We ran DFT-r2SCAN on the substitutional Zr-Cl pair (both on Cu sites) in copper (space group Fm-3m) (108-site supercell, pair separation 2.56 Å, lattice-site separation 2.53 Å, 2 common host neighbors) and found that its change in the relaxation volume on pairing is 0.0 Å³, its largest displacement of a host atom is 0.25 Å, its Bader charge of Zr is 1.55 e, its shortest Zr-Cu distance is 2.63 Å, its displacement of Zr off the lattice site is 0.16 Å and its Bader charge of Cl is -0.67 e.
When the N–N complex, with each N sitting off-centre in its own Ni vacancy, in nickel monosilicide (space group Pnma) (MnP structure type, 96-site cell, pair separation 2.60 Å (site separation 2.65 Å), no common host neighbour, one N with 3 Si neighbours, the other N with 3 Si and 1 Ni neighbours) is calculated with DFT-r2SCAN, the change in the relaxation volume on pairing is -3.4 Å³, the largest displacement of a host atom is 0.60 Å, the Bader charge of N (the lower of its 2 distinct values) is -2.26 e, the Bader charge of N (the higher of its 2 distinct values) is -2.18 e, the shortest N-Si distance (the lower of its 2 distinct values) is 1.77 Å and the shortest N-Si distance (the higher of its 2 distinct values) is 1.79 Å.
We ran DFT-r2SCAN on the W-O pair (W on Ru's site and interstitial O) in Ru (space group P63/mmc) (96-site supercell, 3.14 Å apart, sharing 2 host neighbours, O beside 4 Ru) and found that its change in the relaxation volume on pairing is -0.1 Å³, its largest displacement of a host atom is 0.37 Å, its Bader charge of W is 0.85 e, its shortest W-Ru distance is 2.62 Å, its displacement of W off the lattice site is 0.03 Å and its Bader charge of O is -0.96 e.
When the substitutional Al-S pair (both on Mo sites) in molybdenum (space group Im-3m) (108-site cell, d = 3.08 Å (sites 2.73 Å apart), no host neighbours in common) is calculated with DFT-r2SCAN, the change in the relaxation volume on pairing is 1.2 Å³, the largest displacement of a host atom is 0.06 Å, the Bader charge of Al is 0.92 e, the shortest Al-Mo distance is 2.75 Å, the displacement of Al off the lattice site is 0.00 Å and the Bader charge of S is -1.04 e.
We ran DFT-r2SCAN on the substitutional-interstitial Ta-O pair (Ta on the Nb site) in niobium (space group Im-3m) (cell with 108 lattice sites, defect–defect distance 5.07 Å, 1 bridging host atom, O 6-fold coordinated to Nb) and found that its change in the relaxation volume on pairing is -0.1 Å³, its largest displacement of a host atom is 0.40 Å, its Bader charge of Ta is -0.12 e, its shortest Ta-Nb distance is 2.85 Å, its displacement of Ta off the lattice site is 0.12 Å and its Bader charge of O is -1.38 e.
When the substitutional-interstitial Ti-C pair (Ti on the Co site) in cobalt (space group Fm-3m) (cell with 108 lattice sites, defect–defect distance 3.92 Å, 1 bridging host atom, C 6-fold coordinated to Co) is calculated with DFT-r2SCAN, the change in the relaxation volume on pairing is 0.2 Å³, the largest displacement of a host atom is 0.12 Å, the Bader charge of Ti is 1.32 e, the shortest Ti-Co distance is 2.46 Å, the displacement of Ti off the lattice site is 0.01 Å and the Bader charge of C is -0.96 e.